Computed values

At the HSE06 level, a fluorine dopant on a carbon site neighboring a vacant carbon site (FC–VC) in 4H-SiC (4H polytype, charge +2, spin 1/2, on the quasi-cubic site of C and the quasi-cubic site of C, about C1 symmetry, nucleus: C with 4 Si at 1.87 to 1.89 Å, 1.87 Å from the atom with the most spin) shows an isotropic HFCC for ¹³C of 26.5 MHz, a dipolar part of the ¹³C hyperfine interaction, (A∥ − A_iso)/2 of 5.47 MHz, a ∫(ρ↑ − ρ↓) dV over the atom's Voronoi cell of 0.056 electrons, a s-projected spin magnetization within the atom's PAW sphere of 0.004 electrons and a p-orbital spin population in the atom's PAW sphere of 0.027 electrons.
According to r2SCAN on HSE06 geometries, interstitial C in C (Fd-3m) (charge +1, spin 1/2, about D2 symmetry, nucleus: C with 4 C at 1.52 to 1.55 Å, 2.45 Å from the atom with the most spin, mean of 4 alike) (remark: in a test radical the isotropic part was over 25% off the all-electron value) has an isotropic HFCC for ¹³C of 5.07 MHz and a dipolar part of the ¹³C hyperfine interaction, (A∥ − A_iso)/2 of 0.88 MHz.